Computed values

When a substitutional Zr dopant (Zr_Si) in diamond cubic silicon (space group Fd-3m) (defect charge of 0) is calculated with r2SCAN (remark: such values missed their lab check; one k-point can split like atoms by about 0.3 eV; the frozen core may make Si's shifts 10 to 20% too large), the initial-state Si 2p core-level binding-energy shift relative to the perfect crystal, averaged over 3 atoms 2.5 Å from the defect center is -0.59 eV, the initial-state ΔBE(Si 2p) vs. defect-free crystal (single atom at r = 2.9 Å from defect center) is -0.29 eV, the initial-state Si 2p core-level binding-energy shift relative to the perfect crystal, averaged over 3 atoms 3.2 Å from the defect center is 0.19 eV, the initial-state Si 2p core-level binding-energy shift relative to the perfect crystal, averaged over 3 atoms 3.7 Å from the defect center is 0.20 eV and the initial-state Si 2p core-level binding-energy shift relative to the perfect crystal, averaged over 5 atoms 4.1 Å from the defect center is -0.02 eV.